According to r2SCAN, Nb2S3O (Pm, No. 6) (remark: doubtful: it includes the strain energy of another functional's geometry) has an energy of mixing from NbO2 and NbS2 in the R3m structure of -3.428 meV/atom.